First-principles data

| compound | space group | system | method | energy of formation [eV/atom] |
|---|---|---|---|---|
| NbTiAgO5 | No. 12 | - | r2SCAN | -2.52 |
| Zr5NiPb3 | P63/mcm | - | r2SCAN | -0.42 |
| GaZr2MoN5 | P1 | no spin | r2SCAN | -1.18 |
| InMoO4(O2) | P21/c | - | r2SCAN+rVV10 | -1.56 |
| Cu2BaO4 | No. 128 | non-spin-polarized | r2SCAN | -1.39 |
| GaIr7Fe6 | No. 148 | - | r2SCAN | -0.24 |
| CrReF7 | C2221 | - | r2SCAN+U+rVV10 | -2.55 |
| Be3SiB2 | No. 137 | - | r2SCAN | -0.05 |
| NiW2Ti | No. 47 | - | r2SCAN | 0.00 |
| PtNiS2 | No. 6 | - | r2SCAN+rVV10 | -0.48 |
| FeMnMgS3 | No. 129 | - | r2SCAN+rVV10 | -0.89 |
| LaCuZrN2 | P21/m | - | r2SCAN | -1.35 |